- rutile GeO2 in P42/mnm, Mo migration by the interstitial mechanism, path: the lowest for long-range travel along one line, charge +2: DFT (PBEsol) (remark: a rival form or path lies close; not checked against measurements) migration volume (positive if pressure raises the barrier) -3.9 Å^3
- wolfram, vacancy-mediated Pd diffusion on the W sublattice, path: the lowest for long-range travel: DFT (PBEsol) (remark: this method missed its lab check) migration volume (positive if pressure raises the barrier) 0.8 Å^3, lowest slope of migration energy vs. tensile biaxial strain in the (110) plane among hop orientations -98 meV/%, biaxial strain sensitivity of the activation energy for migration, (110) plane, tension positive, signed maximum over orientations 59 meV/%, strain coefficient of the migration energy under uniaxial tension along [100] -7 meV/%
- red copper oxide in Pn-3m, cubic, interstitial Ar (Ar_{i}) diffusion, path: the lowest for long-range travel, charge 0: hybrid DFT (HSE06) (remark: an unconfirmed saddle; depends on the cell's size; not checked against measurements) migration volume (positive if pressure raises the barrier) -13.2 Å^3, lowest slope of migration energy vs. tensile biaxial strain in the (001) plane among hop orientations -33 meV/%, biaxial strain sensitivity of the activation energy for migration, (001) plane, tension positive, signed maximum over orientations 59 meV/%, lower limit over orientations of the slope of hopping barrier versus tensile strain, uniaxial loading along [110] -57 meV/%, max. dE_m/dε over orientations (uniaxial stress ∥ [110], tensile ε > 0) 34 meV/%
- alpha-beryllium monoxide, vacancy-mediated Ni diffusion on the Be sublattice, path: the lowest for long-range travel within one plane, charge -2: DFT (r2SCAN) (remark: a rival form or path lies close; not checked against measurements) migration volume (positive if pressure raises the barrier) 1.5 Å^3
- indium monophosphide, interstitial Ti (Ti_{i}) diffusion, path: the lowest for long-range travel, charge +4: DFT (PBEsol) (remark: the same calculation in r2SCAN missed its lab check) migration volume (positive if pressure raises the barrier) 3.8 Å^3, strain derivative of the migration barrier for biaxial strain in the (001) plane (tensile positive) -14 meV/%, lower limit over orientations of the slope of hopping barrier versus tensile strain, uniaxial loading along [110] -16 meV/%, max. dE_m/dε over orientations (uniaxial stress ∥ [110], tensile ε > 0) 3 meV/%
- gold, vacancy-mediated Mg diffusion on the Au sublattice, path: the lowest for long-range travel: DFT (r2SCAN) (remark: a rival form or path lies close; the same calculation in PBEsol missed its lab check) migration volume (positive if pressure raises the barrier) 3.3 Å^3, lowest slope of migration energy vs. tensile biaxial strain in the (111) plane among hop orientations -22 meV/%, biaxial strain sensitivity of the activation energy for migration, (111) plane, tension positive, signed maximum over orientations -12 meV/%, lower limit over orientations of the slope of hopping barrier versus tensile strain, uniaxial loading along [100] -48 meV/%, max. dE_m/dε over orientations (uniaxial stress ∥ [100], tensile ε > 0) 23 meV/%